gaseous In(OSiH3), name: (siloxo)indium
functional: r²SCAN-D4//ωB97X-D3(BJ)
remark: not checked against measurements
first vertical ionization energy: 9.43 eV
adiabatic ionization energy: 9.08 eV
electron affinity at the fixed neutral geometry: 0.36 eV
electron affinity (adiabatic): 0.48 eV
anion vertical detachment energy: 0.62 eV

wurtzite GaN (space group P63mc), interstitial Mo, net spin 3 μB at charge +3 and 2 μB at charge +2
functional: DD-r²SCAN + one-dimensional multiphonon theory with HSE06 coupling
remark: from an extrapolated curve; other routes probably dominate; such values missed their lab check badly, and real capture can be far faster
electron capture cross-section σn at 300 K via direct multiphonon emission, defect charge q = +3 before capture: 1.3e-18 cm²

the gas-phase dissociation Os(OH)2 → Os(OH) + OH
functional: CCSD(T)//ωB97X-D3(BJ)
remark: not checked against measurements; a ground state's spin is unsure
bond cleavage energy at 0 K: 4.29 eV

TaFCl2 + F⁻ channel of DEA to gaseous TaF2Cl2
functional: r²SCAN-D4//ωB97X-D3(BJ)
remark: not checked against measurements; a ground state's spin is unsure
thermochemical threshold Eth(0 K): 2.68 eV

gas-phase reaction Si(nPr)(OMe)3 + NH3 → Si(nPr)(NH2)(OMe)2 + MeOH
functional: PBE0-D3(BJ)
remark: not checked against measurements; the barrier from the reactants' complex may be much higher
enthalpy of activation, ΔH‡, at T = 298 K for a single step, with separated reactants as the zero of enthalpy: 109.7 kJ/mol
activation entropy ΔS‡ at 298 K and 1 bar, elementary step, referenced to the isolated reactants: -176 J/(mol K)

CoSi2, B step edge (close-packed, triangular microfacet) on the (111) face, fluorite structure, unreconstructed, terrace ending in a whole Si-Co-Si layer, one layer high, from the vicinal (553) surface with terraces 14.1 Å wide, lowest-energy edge termination in PBEsol at midway chemical potentials, whose least coordinated atom is Co with 6 neighbours, stoichiometric, mean over the Si atoms with 7 neighbours within 2.76 Å
functional: DFT-PBEsol
outward relaxation perpendicular to the vicinal surface relative to the bulk-terminated position: -0.04 Å
mean bond-length relaxation (d − d_bulk)/d_bulk: -0.7 %

a parallel bilayer of CdBr2 on InSe sliding from AbbA BcA to AbbA CaB stacking, sites lettered from the bottom, anions in capitals, strained to a common lattice
functional: DFT (LDA)
remark: not checked against measurements
peak interlayer shear stress (out of AbbA BcA stacking): 259 MPa

orthorhombic SrNi5P3 (space group Cmcm), relaxed using the r2SCAN functional, a the shortest axis and b the longest
functional: hybrid DFT (HSE06)
vF (Fermi-surface average): 4.31 ×10⁵ m/s

H3PO4-assisted hydrolysis of the Si–N bond in the silicon nitride cluster model SiH(OH)2-NHSiH3 in aqueous solution, plus 3 explicit H2O, etchant conc. 1 M, proceeding associatively
functional: ωB97M-V/C-PCM//B3LYP-D4
remark: this method missed its lab check
ΔGRC relative to isolated reactants (T = 25 °C): 16.8 kJ/mol
ΔG‡(TS1) vs. separated reactants (Si–O formation, 25 °C): 46.1 kJ/mol
ΔG(INT1, adduct) at 25 °C relative to separated reactants: 27.7 kJ/mol
G(INT2, adduct) − G(separated reactants) at 25 °C: 11.5 kJ/mol
free energy at 25 °C of the third activated complex (cleavage of the Si-N bond) with the separated reactants taken as zero: 14.1 kJ/mol
G(product complex) − G(separated reactants) at 25 °C: -24.3 kJ/mol

reaction H2O + InCl2(SbH2)(H2O) → InCl2(OH)(H2O) + SbH3 in aqueous solution, non-ionized species at 1 mol·L⁻¹ in pure water, solvent not modeled explicitly
functional: PBE0-D3(BJ)/SMD//B3LYP-D4
remark: checked against only a few measurements
Gibbs free energy of reaction at 25 °C: 79.1 kJ/mol

Si-I, Fe_{Si} center, charge -1, spin 5/2, about Td symmetry, nucleus: Si with 4 Si at 2.35 to 2.36 Å, 7.7 Å from the atom with the most spin, mean of 12 alike
functional: r²SCAN on HSE06 geometries
remark: the isotropic part lacks core polarization
²⁹Si isotropic hf coupling (Axx + Ayy + Azz)/3: -1.30 MHz
anisotropic part b of the silicon-29 hyperfine interaction (where A∥ = a + 2b): -0.24 MHz

the aqueous cleavage of the Ge-N bond of Ge(OH)3-NHGeH3 (a cluster model of germanium oxynitride) by F⁻, 3 further explicit waters, etchant at 1 mol/L, associative path
functional: LC-ωPBE-D3(BJ)/SMD//B3LYP-D4
remark: this method missed its lab check
ΔGRC relative to isolated reactants (T = 25 °C): 27.8 kJ/mol
ΔG‡(TS1) vs. separated reactants (Ge–F formation, 25 °C): 39.6 kJ/mol
ΔG(INT1, adduct) at 25 °C relative to separated reactants: 27.1 kJ/mol
ΔG of TS2 vs. separated reactants (H transfer, 25 °C): 54.8 kJ/mol
G(INT2, adduct) − G(separated reactants) at 25 °C: 50.4 kJ/mol
Gibbs energy of the third reaction intermediate (adduct) minus the summed Gibbs energies of the individual reactants at 25 °C: 39.2 kJ/mol

OH-terminated amorphous Ta2O5 (4.7 OH nm⁻²), surface O atom (bonded to 2 Ta, and to Ti of the adsorbate; 2.6 Å below the adsorbate-free surface's top heavy atom) beside the adsorbed product of the step O-H* + Ti(NMe2)4 → O-Ti(NMe2)3* + HNMe2, surface concentration Γ = 0.79 nm⁻²
functional: PBEsol ΔSCF on r²SCAN+rVV10 geometries
remark: its lab check passed, but had no case like this; one small patch, and a learned potential made the glass; the surface is metastable, as it has a lower form; the product may have lower forms
O 1s XPS peak position on a binding-energy scale zeroed at the adsorbate-free surface's vacuum level and calibrated with one measured line: 535.40 eV
O 1s chemical shift referenced to the substrate's own O 1s line: 0.06 eV

reaction TiF4(CO)(g) → TiF3(CO)(g) + F(g)
functional: B2GP-PLYP-D3(BJ)//ωB97X-D3(BJ)
remark: not checked against measurements
bond cleavage energy at 0 K: 5.57 eV

amorphous InGaZnO4 (cooled at 270 K/ps), In atom (bonded to 6 O; 3.86 Å from the defect) at an O vacancy (charge +2; the missing O was bonded to 1 In and 3 Zn; nearest metals Zn at 1.9 Å, Zn at 2.1 Å, In at 2.6 Å, Zn at 2.9 Å and Ga at 3.3 Å)
functional: LAK on r²SCAN geometries
remark: such values missed their lab check, which had only other elements; a learned potential made the glass; includes a lasting rearrangement of the glass
¹¹⁵In quadrupole coupling C_Q (eQV_zz/h): -97 MHz

gas-phase reaction BH2(NH2) → BH(NH2) + H
functional: a collision-limit estimate on ωB97M(2)//PBE0-D3(BJ)
remark: not checked against measurements
upper limit of log10 k∞ (k∞ in s⁻¹) at 200 °C: -32.1
upper limit of log10 k∞ (k∞ in s⁻¹) at 300 °C: -23.5
upper limit of log10 k∞ (k∞ in s⁻¹) at 400 °C: -17.4

Zn substituting for Ru at the Σ3 (112)[1-10] symmetric tilt grain boundary in CsCl-type RuAl, 1.15 solute atoms per nm²
functional: DFT (r2SCAN)
nearest-neighbor Zn-Ru distance (shortest): 2.58 Å
nearest-neighbor Zn-Al distance (shortest): 2.61 Å
Bader-analysis charge state of the zinc solute (negative = electrons gained): -0.23 e
change in grain boundary normal expansion with respect to the clean boundary: 0.00 Å

amorphous SiO2 with 4.1 OH per nm², (cyclopentadienyl)tris(dimethylamido)hafnium adsorbed on a full inhibitor layer of HCOOH (bound by HCOOH + OH* → CHO2* + H2O; 4.1 per nm²), less one molecule per cell,, 1.45 nm² cell
functional: optB88-vdW//r²SCAN+rVV10
remark: not checked against measurements; one patch of a glass that a learned potential made; the slab has a lower form
energy of molecular adsorption, with negative values meaning bound: -1.29 eV

polar orthorhombic (Pca21) ZrO2 with Sc on 6.25% of the cation sites and compensating vacancies on 1.56% of the O sites, Zr30Sc2O63 SQS (one configuration), (111) film, in-plane strain -3% biaxial, single domain, long axis labelled 1, polarization axis labelled 3 with its sense taken from the fluorite parent
functional: DFT-PBEsol
remark: not checked against measurements
e33: -2.33 C/m²
e31: -0.53 C/m²
e32: -2.07 C/m²
e15: -0.05 C/m²
e24: 0.85 C/m²

wurtzite Al0.67Sc0.33N(0001) thin-film capacitor with its top and bottom Pt(111) electrodes shorted together, 8 cation planes thick, ordered alloy with zigzag chains of the rarer cation, at +2% biaxial strain, fcc Pt strained to fit the film, abrupt single-domain model
functional: r²SCAN+rVV10
remark: this method missed its lab check; includes any change in the interface's bonding
change in electron Schottky barrier height on polarization reversal (P away from minus toward the electrode): -0.10 eV
thick-film-scaled ΔΦB for electrons (P away from electrode − P toward electrode): -0.10 eV
effective screening length of the metal–ferroelectric interface: -0.005 Å

monoclinic HfO2, V_{Hf} center, charge -3, spin 1/2, about C1 symmetry, nucleus: Hf with 7 O at 1.95 to 2.28 Å, 4.65 Å from the atom with the most spin
functional: DD-PBE0 on HSE06 geometries
remark: this charge is never the stable one; the isotropic part lacks core polarization
¹⁷⁷Hf isotropic hyperfine parameter a_iso: 1.65 MHz
dipolar ¹⁷⁷Hf hyperfine coupling constant T (A∥ = a_iso + 2T): 0.27 MHz

gas-phase protolysis Rh(acac)(cod) + N2H4 → Rh(NH2NH)(cod) + Hacac, Hacac: acetylacetone (enol), acac: acetylacetonate, cod: 1,5-cyclooctadiene
functional: ωB97X-D3(BJ)
newly formed Rh–N bond distance in product 1: 1.99 Å
MBO of the newly formed Rh–N bond in product 1: 1.17
Hirshfeld charge q(Rh) in the first product: 0.28 e
length of the newly formed H–O bond in the second product: 1.01 Å
Mayer bond order (MBO) of the newly formed H–O bond in the second product: 0.86

clean (110) surface of tungsten, reaction HfCpCl3 → Hf(C5H5)Cl2* + Cl* (HfCpCl3 = trichloro(cyclopentadienyl)hafnium) at a full inhibitor layer of bis(dimethylamino)dimethylsilane (bound by SiMe2(NMe2)2 → SiC4H12N* + C2H6N*; 1.3 per nm²), in-plane cell area 1.48 nm², pressure of the gas 10 Pa
functional: transition-state theory on r²SCAN+rVV10
remark: not checked against measurements; the product can fall back, so it assumes a further step that takes 1 s; with estimated vibrations
log10 of the site-normalised net rate (s⁻¹) at 150 °C, parallel reactions not considered: -21.3
log10 of the site-normalised net rate (s⁻¹) at 250 °C, parallel reactions not considered: -20.1
log10 of the site-normalised net rate (s⁻¹) at 350 °C, parallel reactions not considered: -19.2

H at an interstitial site in amorphous In-Ga-Zn oxide (In:Ga:Zn = 4:1:1 at. ratio), mean over sites, EF = E_CBM, vs. ½H2
functional: HISS
remark: a learned potential made the glass; not checked against measurements
E_form, charge state +1: -0.61 eV
formation energy in charge state -1 (hydride configurations only for charge -1): 0.89 eV

wurtzite Al0.67Sc0.33N doped with 16.7% B on the cation sites, (0001)-oriented film at 0% biaxial strain, single Al24Sc16B8N48 special quasirandom structure
functional: r²SCAN+rVV10
average Bader charge of Al: 2.49 e
average Bader charge of Sc: 1.89 e
average Bader charge of B: 2.23 e
average Bader charge of N: -2.25 e

Ti(CH3)Cl3(ads) + AlCl3(ads) → Ti(CH3)Cl2(ads) + AlCl4(ads) on Al-terminated γ-TiAl(110)
functional: rev-vdW-DF2
remark: this method missed its lab check; further bonds break past the saddle; the top lies below the separated reactants or products
reaction barrier referenced to the separately adsorbed reactants: 0.72 eV

(Zn, Si)-codoped w-GaN with Zn on 8.33% and Si on 8.33% of cation sites, (0001) layer biaxially strained by 0%, one quasi-random Ga40Zn4Si4N48 structure, one polar domain
functional: DFT (LDA)
remark: the same calculation in r2SCAN+rVV10 missed its lab check
effective d33 of a film clamped by its substrate, along the film normal: 1.95 pm/V

a single Cu adatom on Cu(111) with a quarter monolayer of Cl
functional: RPBE
remark: the same calculation in r2SCAN+rVV10 missed its lab check on metal adatoms; the added element's arrangement is assumed
adatom binding energy relative to the free atom (negative = bound): -2.779 eV

a free-standing (100) film of 8 cation layers cut from tetragonal (P42/nmc) Hf0.5Zr0.5O2, indexed on a 3.6 × 3.6 × 5.2 Å cell, Hf and Zr in alternate planes, 2×1 cell, bare
functional: r²SCAN+rVV10
remark: not checked against measurements; it may have no barrier to the lower form; only metastable
ECN of cation layer 7 from the higher-vacuum-level face: 6.3
ECN of cation layer 8 from the higher-vacuum-level face: 5.5

excess oxygen atom in a-Ru37Ta37N26, average over simulation cells, without tunneling correction
functional: PBEsol + harmonic transition-state theory on rescaled r²SCAN geometries and vibrations
remark: not checked against measurements; an unconverged hop may be higher; for H in metallic glasses such barriers are mostly above the measured ones; a learned potential made the glass; may be off by several orders of magnitude
log10 of the diffusion coefficient in m²/s at 25 °C: -46.8
log10 of the diffusion coefficient in m²/s at 100 °C: -38.8
log10 of the diffusion coefficient in m²/s at 400 °C: -24.5

adatom of O on free-standing monolayer WS2 (2H) under 2% biaxial compression
functional: rev-vdW-DF2
remark: such values missed their lab check
(0/-) defect level above the top of the valence band: 2.15 eV
(0/-) defect level below the bottom of the conduction band: -0.28 eV
vacuum-aligned ε(0/-1): -3.69 eV

a-InGaO (In:Ga = 1:1), O atom (bonded to 2 In and 1 Ga; 3.77 Å from the defect) at an O vacancy (charge 0; the missing O was bonded to 1 In and 2 Ga; nearest metals Ga at 1.6 Å, In at 2.2 Å, Ga at 3.1 Å, Ga at 3.7 Å and In at 3.8 Å)
functional: HSE06 on r²SCAN geometries
remark: such values missed their lab check; a learned potential made the glass
¹⁷O quadrupole coupling C_Q (eQV_zz/h): 5.06 MHz